Q: What does LDA give for tetragonal VNb2Pt [P4_2/mmc]?
A: The ΔE_f is -0.3 eV per atom.

Q: What does r2SCAN+rVV10 give for SnLa2TiO6 [P21/c] (remark: doubtful: it includes the strain energy of another functional's geometry)?
A: The ΔE_f is -3.1 eV per atom.

Task: estimate the r2SCAN+D3(BJ) result for trigonal HfTiSe3Te [P3m1].
Answer: ΔE_f -1.2 eV per atom

Task: estimate the AM05 result for cubic IrNi3 [Pm-3m].
Answer: ΔE_f 0.0 eV per atom